Computed values

We ran r2SCAN meta-GGA on cubic MnAl3N4 (P-43m, #215) and found that its B0 is 193 GPa. When trigonal sodium erbium tetrafluoride (P3, #143) is calculated with r2SCAN meta-GGA, the B0 is 91 GPa. We ran r2SCAN meta-GGA on tetragonal ZrNbN (P4/nmm, #129) and found that its B0 is 218 GPa. We ran r2SCAN meta-GGA on monoclinic HfZrO3S (P21/c, #14) and found that its B0 is 158 GPa. We ran r2SCAN+U on beta-CrPO4 (Cmcm) and found that its B0 is 134 GPa. When cubic Zr3NbNi2N (Fd-3m, #227) is calculated with r2SCAN meta-GGA, the B0 is 179 GPa. When tetragonal HfPN (P4/nmm, #129) is calculated with DFT (PBEsol), the B0 is 188 GPa. When monoclinic AlSb3O6 (P21, #4) is calculated with r2SCAN+rVV10, the B0 is 33 GPa. When hexagonal YNb3S6 (P6322, #182) is calculated with r2SCAN+rVV10, the B0 is 93 GPa. We ran r2SCAN+rVV10 on orthorhombic RbBiO2 (Pbcm, #57) and found that its B0 is 19 GPa. When hexagonal Be4SeO7 (P63mc, #186) is calculated with r2SCAN meta-GGA, the B0 is 204 GPa. When MgHfSb2O8 (Cmmm) is calculated with r2SCAN meta-GGA, the B0 is 187 GPa.